HSE gives the (110) facet of Mo₄BSi [P4/mcc] (film thickness 8.1 Å) a computed band gap of 0.00 eV. LDA gives AlSnS₂ [I4/mcm] a computed band gap of 0.00 eV. rev-vdW-DF2 gives N substituting for O in BaSrCa2Sb2O [I4mm] (1 in 5) a computed largest energy gap near the Fermi level of 0.602 eV and a computed E_LUMO − E_HOMO of 0.000 eV. HSE predicts that neutral antisite Se on the S sublattice (SeS) (site 3 of 3) in HgZn₄S₃Se₂ [Imm2] (30-atom supercell, referenced to the pure elements) (remark: doubtful: it includes the strain energy of another functional's geometry) has an energy of formation of 0.09 eV. BEEF-vdW predicts that Cu on the Pd site (CuPd) (4-fold site) in Sr₂Pd₃ZnSi₄ [C222] (sublattice concentration 1/9) (remark: doubtful: it includes the strain energy of another functional's geometry) has an energy of substitution of 0.94 eV. SG4 gives MgAg2Zn [P4/mmm] a DOS near EF (about ±0.4 eV) of 0.254 states/eV per atom. r²SCAN predicts that TaNbN2 [P-62m] has an E_form of -1.34 eV/atom. HISS gives the (010) surface of La2YRhPd2Sn3 [Amm2] (6.5 Å film) (remark: doubtful: it includes the strain energy of another functional's geometry) a γ_surf of 1.17 J/m^2. HSE predicts that Be₄CdTe₅ [I4̄m2] has a computed Eg (direct) of 2.462 eV and a hole eff. mass (directional harmonic avg.) of 0.339 m₀. r2SCAN+D3(BJ) predicts that a neutral missing In atom (VIn) in Zr₈In₂C₃N₃ [P3̄m1] (48-atom supercell, referenced to the pure elements) has an energy of formation of 3.25 eV. r2SCAN+SOC predicts that the (110) facet of SrGaBi [Pnma] (film thickness 8.4 Å) has a WF of 3.41 eV. HSE06+D3(BJ) gives As substituting for Se (site 4 of 5) in HfSn4Se10 [C2/m] (1 in 20) a computed E_LUMO − E_HOMO of 0.000 eV. MACE-MPA-0 (machine-learned potential) predicts that KZrTe₂ [R3m] has a lowest optical phonon frequency at Γ (imaginary shown as negative) of 88.98 1/cm. SevenNet-l3i5 (machine-learned potential) predicts that Cd₄SeSTe₂ [I4̄] has a Hill shear modulus of 13.06 GPa, a Hill Young's modulus EH of 35.32 GPa, a maximum phonon frequency at Γ (simulation cell) of 233.5 1/cm, a mixing energy relative to Cd₂SeTe and Cd₂STe in the I4̄2d structure of 0.554 meV/atom, a Poisson's ratio (Hill) of 0.353 and a polycrystalline P-wave velocity of 3.288 km s⁻¹. HSE gives Na on the Ca site (NaCa) in Ca₃YAu₄ [Im3̄m] (sublattice concentration 1/12) an energy of substitution of 0.98 eV. PET-OMAD-S (machine-learned potential) predicts that a neutral Te vacancy (site 2 of 3) in a sheet of Mo2SeTe3 (36-atom cell, from the pure elements) has an energy of formation of 1.90 eV.